InP, nearest-neighbor Cd(In)–V(P) pair, defect charge of +2 by r2SCAN meta-GGA (remark: such values missed their lab check, which had only other elements; one k-point can split like atoms by about 0.3 eV) => initial-state P 2p core-level binding-energy shift relative to the perfect crystal, averaged over 3 atoms 3.1 Å from the defect center 0.22 eV, initial-state In 3d core-level binding-energy shift relative to the perfect crystal, averaged over 3 atoms 3.9 Å from the defect center 1.12 eV, initial-state In 3d core-level binding-energy shift relative to the perfect crystal, averaged over 3 atoms 4.3 Å from the defect center 0.33 eV, initial-state P 2p core-level binding-energy shift relative to the perfect crystal, averaged over 2 atoms 4.5 Å from the defect center 0.63 eV, initial-state In 3d core-level binding-energy shift relative to the perfect crystal, averaged over 3 atoms 5.1 Å from the defect center 0.26 eV, initial-state P 2p core-level binding-energy shift relative to the perfect crystal, averaged over 3 atoms 5.5 Å from the defect center 0.67 eV
GaP, nearest-neighbor Cd(Ga)–H(i) pair, defect charge of 0 by r2SCAN meta-GGA (remark: such values missed their lab check, which had only other elements; one k-point can split like atoms by about 0.3 eV) => ΔEB(P 2p) w.r.t. perfect bulk (initial-state approx., 1 atom, 2.4 Å from defect center) 0.41 eV, initial-state P 2p core-level binding-energy shift relative to the perfect crystal, averaged over 3 atoms 2.7 Å from the defect center -0.33 eV, initial-state Ga 2p core-level binding-energy shift relative to the perfect crystal, averaged over 3 atoms 3.7 Å from the defect center 0.07 eV, initial-state Ga 2p core-level binding-energy shift relative to the perfect crystal, averaged over 5 atoms 3.9 Å from the defect center -0.08 eV, initial-state Ga 2p core-level binding-energy shift relative to the perfect crystal, averaged over 3 atoms 4.2 Å from the defect center -0.07 eV